Calculated properties

compound, system, functional, remark, result
free-standing (110) slab of polar orthorhombic (Pca21) ZrO2 with 8 cation layers, "polar axis c, with 3 HCl taken up on each face per 37 Å² cell", r²SCAN+rVV10, not checked against measurements, "interlayer spacing between cation layers 1 and 2 (numbered from the surface, averaged over both faces) 1.714 angstrom; interlayer spacing between cation layers 2 and 3 (numbered from the surface, averaged over both faces) 1.986 angstrom; interlayer spacing between cation layers 3 and 4 (numbered from the surface, averaged over both faces) 1.660 angstrom; interlayer spacing between cation layers 4 and 5 (numbered from the surface, averaged over both faces) 2.018 angstrom"
free-standing (111) slab of polar orthorhombic (Pca21) HfO2 with 3 cation layers, "polar axis c, with 4 × (O replaced by 2 F) on each face per 45 Å² cell, faces named by its polarization as cut", r²SCAN+rVV10, "not checked against measurements; the film left that phase as it relaxed, and what it became depends on the search", separation of cation layers 1 and 2 (layer 1 at the face with positive polarization charge) 3.058 angstrom; separation of cation layers 2 and 3 (layer 1 at the face with positive polarization charge) 3.393 angstrom